compound  symmetry  case  functional  remark  result
Cu2Al3  P-3m1  free-standing 0.86 nm diameter [0001] nanowire, 20 atoms per repeat, as Al12Cu8  r2SCAN  not checked against measurements  excess energy over the bulk crystal (0 K) 0.601 eV/atom; excess energy per nominal surface area (0 K) 1.43 J/m²
purple gold (AuAl2)  Fm-3m  free-standing 0.59 nm diameter [100] nanowire, 9-atom Al6Au3 repeat unit  PBEsol on rescaled r²SCAN geometries  not checked against measurements; partly reconstructed from the ideal cut; run without spin, though it may be magnetic  excess energy over the bulk crystal (0 K) 1.101 eV/atom; excess energy per nominal surface area (0 K) 1.44 J/m²
Os2Al3  I4/mmm  free-standing 1.1 nm thick (110) film, 5 atomic layers  RPBE on rescaled r²SCAN geometries  not checked against measurements  excess energy over the bulk crystal (0 K) 0.313 eV/atom; excess energy per nominal surface area (0 K) 1.97 J/m²
Pt2Si  I4/mmm  free-standing 0.65 nm diameter [110] nanowire, 12 atoms per repeat, as Pt8Si4  PBEsol on rescaled r²SCAN geometries  not checked against measurements; partly reconstructed from the ideal cut  excess energy over the bulk crystal (0 K) 1.123 eV/atom; excess energy per nominal surface area (0 K) 1.91 J/m²
titanium disilicide (TiSi2)  Cmcm  free-standing 0.8 nm thick (110) film, 14-layer slab, Si-terminated on both sides, outermost Si–Si interlayer spacing 0.40 Å before relaxation  RPBE on rescaled r²SCAN geometries  not checked against measurements  excess energy over the bulk crystal (0 K, surplus atoms referred to diamond Si) 0.359 eV/atom; excess energy per nominal surface area (0 K, surplus atoms referred to diamond Si) 1.59 J/m²
NbSi2  P6222  free-standing 1.2 nm thick (10-10) film, 17 atomic layers, both faces Si-terminated and cut 0.66 Å above the next Si layer  PBEsol on rescaled r²SCAN geometries  not checked against measurements  excess energy over the bulk crystal (0 K, surplus atoms referred to diamond Si) 0.309 eV/atom; excess energy per nominal surface area (0 K, surplus atoms referred to diamond Si) 2.05 J/m²
hafnium disilicide (HfSi2)  Cmcm  free-standing 1.54 nm diameter [001] nanowire, 42-atom Hf14Si28 repeat unit  RPBE on rescaled r²SCAN geometries  not checked against measurements; partly reconstructed from the ideal cut  excess energy over the bulk crystal (0 K) 0.430 eV/atom; excess energy per nominal surface area (0 K) 1.61 J/m²
niobium monophosphide (NbP)  I41md  free-standing 1.71 nm diameter [100] nanowire, 48-atom Nb24P24 repeat unit  r2SCAN  not checked against measurements; magnetic here, unlike the bulk, perhaps spuriously  excess energy over the bulk crystal (0 K) 0.529 eV/atom; excess energy per nominal surface area (0 K) 2.26 J/m²
Ru2Al3  I4/mmm  free-standing 0.63 nm diameter [110] nanowire, 10 atoms per repeat, as Al6Ru4  r2SCAN  not checked against measurements; magnetic here, unlike the bulk, perhaps spuriously  excess energy over the bulk crystal (0 K) 1.369 eV/atom; excess energy per nominal surface area (0 K) 2.55 J/m²
Al3Hf  I4/mmm  free-standing 0.62 nm diameter [100] nanowire, tI8 D0₂₂ lattice, 7 atoms per period along the axis, as Al5Hf2  r2SCAN  not checked against measurements; magnetic here, unlike the bulk, perhaps spuriously  excess energy over the bulk crystal (0 K, surplus atoms referred to Hf metal) 1.437 eV/atom; excess energy per nominal surface area (0 K, surplus atoms referred to Hf metal) 2.11 J/m²
Ta2N  P-3m1  free-standing 0.82 nm diameter [10-10] nanowire, 21 atoms per repeat, as Ta14N7  PBEsol on rescaled r²SCAN geometries  not checked against measurements  excess energy over the bulk crystal (0 K) 1.311 eV/atom; excess energy per nominal surface area (0 K) 3.24 J/m²
tantalum monocarbide (TaC)  Fm-3m  free-standing 0.47 nm thick (110) film, 3-layer slab  RPBE on rescaled r²SCAN geometries  not checked against measurements  excess energy over the bulk crystal (0 K) 0.933 eV/atom; excess energy per nominal surface area (0 K) 3.13 J/m²